Simulation summary

crystal, space group, case, theory, remark, result
NaLa₂TlTe₄, "P2/m, monoclinic", -, B3LYP, -, calculated smallest direct gap 2.646 eV
CaIrGe₃, "I4mm, tetragonal", -, DFT-PBEsol, without LO-TO splitting, top optical phonon 255 cm-1
ordered Co₂Si₀.₅Ge₀.₅, "P4/mmm, tetragonal", -, DFT-PBEsol, doubtful, net moment 0.14 μB/atom
FeB, "P6̄m2, hexagonal", "+2.25% biaxial strain in the (11-20) plane, other dimensions held", DFT (r2SCAN), -, lowest optical phonon at the zone centre (negative if imaginary) 521.7 cm⁻¹
CaCo2SiSb, I4mm, -, DFT (r2SCAN), without LO-TO splitting, top optical phonon 388 cm-1
SrTa₂S₅O, "Cm, monoclinic", "+2% uniaxial strain along [001], other dimensions held", DFT (r2SCAN), -, mean distance to the nearest neighbour 2.289 Å; shortest distance from S to its first shell of neighbours 2.421 Å; longest distance from S to its first shell of neighbours 2.509 Å
CuF₃, "R3̄c, rhombohedral", -2.4% biaxial strain in the (10-10) plane, WC, -, "energy relative to the unstrained cell 4.333 meV/atom; mean in-plane stress, positive in tension -2.561 GPa"
ordered HgS₀.₇₅Te₀.₂₅, "Pmn2₁, orthorhombic", -, DFT-PBEsol, -, shear modulus (Hill average) 14.30 GPa; Young's modulus (Hill average) 39.42 GPa; Poisson's ratio (Hill average) 0.378; longitudinal speed of sound in a polycrystal 3.066 km/s; transverse speed of sound in a polycrystal 1.357 km/s; elastic Debye temperature 151.2 K